Calculated properties

## Al2BiLaO6 in R3
HSEsol results
calculated band gap: 4.60 eV

## Bi6C20In8Pb5SnTeTi8Zr28 in Cm, (001) facet
the study of adsorption in BEEF-vdW (on RPBE's structures) results
spread of the adsorption energy of H over BEEF-vdW's ensemble: 0.14 eV
spread of the adsorption energy of OH over BEEF-vdW's ensemble: 0.23 eV
spread of the adsorption energy of H less that of OH over BEEF-vdW's ensemble: 0.12 eV